Simulation summary

Au3 Ni1 Ti4 (P4/mmm, No. 123) | r2SCAN | energy of formation -0.36 eV/atom
La2 Mg1 O6 Si1 (R-3, No. 148), (0001) plane strained biaxially by -3.6% | PET-OMat-S (machine-learned potential) | energy relative to the unstrained cell 33.34 meV/atom | mean in-plane stress, positive in tension -13.75 GPa
La3 O7 Pd2 (I4/mmm, No. 139) | r2SCAN-L | density of states within about 0.4 eV of the Fermi level 0.180 states/eV per atom
Bi2 Na2 O2 S1 Se1 (Cm, No. 8) | SCAN+rVV10 (remark: doubtful: it includes the strain energy of another functional's geometry) | energy relative to the P4mm order 1.978 meV/atom
Au1 Cr1 Pd6 (P4/mmm, No. 123) | MACE-MPA-0 (machine-learned potential) (remark: not the ground state) | energy of formation -0.07 eV/atom
ordered Hf$_{0.2}$Ti$_{0.8}$N (I4/mmm, No. 139), +0.75% axial strain in the [110] direction | r2SCAN | mean transverse strain -0.139 %
Hf1 Mo1 Pd1 Ti1 (P4mm, No. 99), (001) plane strained biaxially by +1.2% | PBEsol | density of states within about 0.2 eV of the Fermi level 0.669 states/eV per atom | mean Fermi velocity 3.681 10⁵ m/s | energy relative to the unstrained cell 4.263 meV/atom | mean in-plane stress, positive in tension 3.612 GPa
Mo3 Ta1 (Fm-3m, No. 225) | PBEsol | volume 15.8 Å³/atom
C$_{22}$H$_{8}$S$_{6}$ (P-1, No. 2), under an applied pressure of 1 GPa | LDA | hole mass (harmonic mean over directions) 2.655 m_e
Al1 Bi1 Mg2 O6 (R3, No. 146), (0001) plane strained biaxially by +1.6% | HSE06 | lattice constant a 5.228 Å | lattice constant c 13.61 Å | density 5.886 g/cm³ | mean distance to the nearest neighbour 1.982 Å | shortest distance from Mg to its first shell of neighbours 2.042 Å | longest distance from Mg to its first shell of neighbours 2.183 Å
Sr4CrFeO6 (C2/m), +1.6% uniaxial strain along [001], other dimensions held | PBEsol | largest spin moment on one atom 2.380 μB
Ge2 H7 N3 O2 (P-1, No. 2) | SevenNet-l3i5+D3(BJ) (machine-learned potential) | energy of formation -0.11 eV/atom